First-principles data

Calculations on Al replacing Si at the CoSi2(111)/Ta(110) coincidence interface (Si-terminated CoSi2, bcc Ta) (one solute atom per 1.22 nm², matched at 5:8 surface cells, rotated by 24.7°, Ta strained by 0.5% and -1.5%) with r²SCAN (remark: not checked against measurements; an idealized interface, with no sites tried inside the Ta; the conductor would break within itself first) yield a free-surface segregation energy from a substitutional site in bulk CoSi2 (negative if bound) (solute on the CoSi2 fracture surface) of -0.06 eV.

Calculations on Cu on a Si site at the Si-terminated CoSi2(111)/N-terminated wurtzite AlN(000-1) coincidence interface (one solute atom per 1.10 nm², matched at 9:13 surface cells, rotated by 13.9°, AlN strained by 0.7% and 0.7%) with r²SCAN (remark: not checked against measurements; an idealized interface, with no sites tried inside the AlN; the conductor would break within itself first; includes a transfer of charge that parted faces wouldn't have) yield a free-surface segregation energy from a substitutional site in bulk CoSi2 (negative if bound) (solute on the AlN fracture surface) of -0.48 eV.

Calculations on substitution of Si by Ti at the coincidence interface formed by the Si-terminated (111) surface of CoSi2 and the N-terminated (0001) surface of WC-type TaN (one solute atom per 0.86 nm², matched at 7:12 surface cells, rotated by 10.9°, TaN strained by -2.2% and -2.2%) with r²SCAN (remark: not checked against measurements; an idealized interface, with no sites tried inside the TaN; a lower structure may exist; the clean interface may be only metastable; the conductor would break within itself first; the fracture surfaces are metastable) yield a free-surface segregation energy from a substitutional site in bulk CoSi2 (negative if bound) (solute on the TaN fracture surface) of -2.88 eV.